Calculated properties

PBE+D3(BJ) gives NbW2MoSe8 [Pmm2] (-1.2% uniaxial strain along [001]) a lattice parameter a of 3.323 Å, a lattice constant b of 12.64 Å, a cell length c of 5.673 Å, a theoretical density of 8.277 g/cc, an average distance from each atom to its closest neighbor of 2.532 Å and a minimum first-shell distance around W of 2.523 Å. PBEsol predicts that Mn₃PtN [R3̄m] (16 GPa) has a lattice parameter a of 5.208 Å, a cell length c of 6.435 Å, a theoretical density of 12.32 g/cc, an average distance from each atom to its closest neighbor of 1.998 Å, a minimum first-shell distance around N of 1.847 Å and a longest N bond length in the first coordination shell of 1.847 Å. rev-vdW-DF2 predicts that an ultrathin sheet of ordered Sn₀.₅Ge₀.₅S (uniaxial ΔL/L0 = -1.5% along the in-plane direction orthogonal to a shortest lattice vector) has a lattice parameter a of 3.888 Å, a lattice constant b of 4.248 Å, an average distance from each atom to its closest neighbor of 2.499 Å, a distance between the outermost atomic planes of 8.291 Å, a minimum first-shell distance around Sn of 2.615 Å and a longest Sn bond length in the first coordination shell of 2.684 Å. PBE gives MoFeP [Pnma] a lattice parameter a of 5.897 Å, a lattice constant b of 3.668 Å and a cell length c of 6.719 Å. PBEsol predicts that CaY₂CrO₆ [R3̄] (ε_biax = -3% in the (0001) plane) has a lattice parameter a of 5.512 Å, a cell length c of 13.60 Å, a theoretical density of 5.093 g/cc, an average distance from each atom to its closest neighbor of 1.983 Å, a minimum first-shell distance around Cr of 1.897 Å and a longest Cr bond length in the first coordination shell of 1.897 Å. PBE predicts that WTi3Si4 [Pmm2] (-1.5% uniaxial strain along [001]) has a lattice parameter a of 3.025 Å, a lattice constant b of 8.168 Å, a cell length c of 4.807 Å, a theoretical density of 6.149 g/cc, an average distance from each atom to its closest neighbor of 2.628 Å and a minimum first-shell distance around Ti of 2.620 Å. r2SCAN gives an ultrathin sheet of W₃S₅Se a lattice parameter a of 3.204 Å, a lattice constant b of 16.64 Å, an average distance from each atom to its closest neighbor of 2.421 Å, a distance between the outermost atomic planes of 3.296 Å, a minimum first-shell distance around S of 2.404 Å and a longest S bond length in the first coordination shell of 2.415 Å. PBE+D3(BJ) gives AgGaOSe [Pmm2] (at 2 GPa) a lattice parameter a of 2.832 Å, a lattice constant b of 3.825 Å, a cell length c of 6.498 Å, a theoretical density of 6.429 g/cc, an average distance from each atom to its closest neighbor of 2.129 Å and an average distance from the Ga site to its 2 nearest neighbors of 1.923 Å. PBEsol predicts that InAlO₃ [Cm] (ε_biax = -1% in the (001) plane) has a lattice parameter a of 11.94 Å, a lattice constant b of 3.109 Å, a cell length c of 5.946 Å, a theoretical density of 5.742 g/cc, an average distance from each atom to its closest neighbor of 1.899 Å and a minimum first-shell distance around O of 1.778 Å. PBEsol gives Ba2TiSnO6 [P4/mmm] a lattice parameter a of 4.061 Å, a cell length c of 8.081 Å, a theoretical density of 6.693 g/cc, an average distance from each atom to its closest neighbor of 2.161 Å, a minimum first-shell distance around Ti of 1.939 Å and a longest Ti bond length in the first coordination shell of 2.031 Å. r2SCAN gives SrWO₄ (strontium tungsten oxide) [I4₁/a] (6 GPa) a lattice parameter a of 5.328 Å, a cell length c of 11.56 Å, a theoretical density of 6.787 g/cc and an average distance from each atom to its closest neighbor of 1.902 Å. As measured, SrWO4 (scheelite, I41/a) at ambient pressure has a density of 6.35 g/cm³ (calculated from X-ray cell). As measured, SrWO4 (tetragonal, I41/a) at ambient pressure has a = 5.4 Å. PBEsol predicts that MgAlSe₂I [P2/m] has a lattice parameter a of 4.609 Å, a lattice constant b of 3.693 Å, a cell length c of 8.067 Å, a theoretical density of 4.136 g/cc, an average distance from each atom to its closest neighbor of 2.593 Å and a ∠(a, c) of the conventional cell of 100.6 °. PBEsol gives HfPt₆Si₆ [P6/mmm] (10 GPa) a lattice parameter a of 5.357 Å, a cell length c of 7.656 Å, a theoretical density of 13.25 g/cc and an average distance from each atom to its closest neighbor of 2.460 Å. PBE gives MnFeAs [P4/nmm] a lattice parameter a of 3.726 Å, a cell length c of 5.833 Å, a theoretical density of 7.618 g/cc, an average distance from each atom to its closest neighbor of 2.400 Å, a minimum first-shell distance around Mn of 2.476 Å and a longest Mn bond length in the first coordination shell of 2.673 Å. Experimentally, it has a = 3.735, c = 6.035 Å (Cu2Sb type). PBEsol predicts that CaPt5 [P6/mmm] (-2% biaxial strain in the (11-20) plane) has a lattice parameter a of 5.263 Å, a cell length c of 4.285 Å, a theoretical density of 16.08 g/cc, an average distance from each atom to its closest neighbor of 2.689 Å, a minimum first-shell distance around Pt of 2.625 Å and a longest Pt bond length in the first coordination shell of 2.714 Å. Experiment gives unstrained CaPt5 (Cu5Ca type, P6/mmm) a = 5.322, c = 4.368 Å. PBEsol predicts that MgCu₂GeTe₄ [I4̄] has a lattice parameter a of 6.061 Å, a cell length c of 12.16 Å, a theoretical density of 5.459 g/cc and an average distance from each atom to its closest neighbor of 2.583 Å. PBEsol gives KLaSn₂O₆ [P4/mmm] (under uniaxial strain of +3% in the [001] direction) a lattice parameter a of 4.018 Å, a cell length c of 8.421 Å, a theoretical density of 6.245 g/cc, an average distance from each atom to its closest neighbor of 2.198 Å, a minimum first-shell distance around La of 2.703 Å and a longest La bond length in the first coordination shell of 2.841 Å. r2SCAN gives ordered Mg₀.₄Zn₀.₆O [Imm2] a lattice parameter a of 3.228 Å, a lattice constant b of 16.09 Å, a cell length c of 4.558 Å, a theoretical density of 4.556 g/cc and an average distance from each atom to its closest neighbor of 1.968 Å. r2SCAN gives NiSe (nickel(II) selenide) [P4₂/mmc] (under uniaxial strain of +3% in the [001] direction) a lattice parameter a of 3.446 Å, a cell length c of 6.251 Å, a theoretical density of 6.158 g/cc, an average distance from each atom to its closest neighbor of 2.326 Å, a minimum first-shell distance around Ni of 2.326 Å and a longest Ni bond length in the first coordination shell of 2.326 Å. As measured, unstrained NiSe (phase not stated) has a density of 7.36 g/cm³. PBE gives Ba₄HfO₆ [R3̄c] a lattice parameter a of 10.45 Å, a cell length c of 12.93 Å, a theoretical density of 6.710 g/cc, an average distance from each atom to its closest neighbor of 2.366 Å, a minimum first-shell distance around O of 2.132 Å and a longest O bond length in the first coordination shell of 2.132 Å. PBEsol predicts that LuScTaNbO₈ [P2] has a lattice parameter a of 4.912 Å, a lattice constant b of 5.673 Å, a cell length c of 5.146 Å, a theoretical density of 7.207 g/cc, an average distance from each atom to its closest neighbor of 1.958 Å and a ∠(a, c) of the conventional cell of 92.54 °. PBE predicts that Co₂ZrSi₂ [I4/mmm] has a lattice parameter a of 3.743 Å, a cell length c of 9.666 Å, a theoretical density of 6.507 g/cc and an average distance from each atom to its closest neighbor of 2.374 Å. PBEsol predicts that ordered InAs₀.₅P₀.₅ [P4̄m2] (ε_biax = +1.2% in the (001) plane) has a lattice parameter a of 4.281 Å, a cell length c of 5.899 Å, a theoretical density of 5.154 g/cc, an average distance from each atom to its closest neighbor of 2.586 Å, a minimum first-shell distance around In of 2.572 Å and a longest In bond length in the first coordination shell of 2.627 Å. PBEsol gives ZrGePbO₆ [P2] a lattice parameter a of 5.831 Å, a lattice constant b of 6.510 Å, a cell length c of 5.965 Å, a theoretical density of 3.882 g/cc, an average distance from each atom to its closest neighbor of 1.843 Å and a ∠(a, c) of the conventional cell of 118.1 °.